First-principles data

compound & space group & system & method & remark & N↑ − N↓ in the atom's Voronoi cell [electrons] \\
\hline
rutile SnO$_2$ & - & Zn–Nb complex (Zn$_{Sn}$–Nb$_{Sn}$), charge +1, spin 1, about C1 symmetry, nucleus: Sn with 6 O at 2.02 to 2.21 Å, 3.69 Å from the atom with the most spin & PBEsol on HSE06 geometries & not a gapped ground state in this method & -0.006 \\
zinc-blende GaAs & F-43m & Ag on Ga's site, charge -1, spin 1/2, about C1 symmetry, nucleus: As with 4 Ga at 2.45 to 2.47 Å, 3.95 Å from the atom with the most spin & DD-PBE0 on HSE06 geometries & sensitive to the k-mesh & 0.037 \\